iron monoboride (I4_1/amd, No. 141) by r²SCAN → permittivity at 633 nm (ε1) 1.9, permittivity at 633 nm (ε2) 16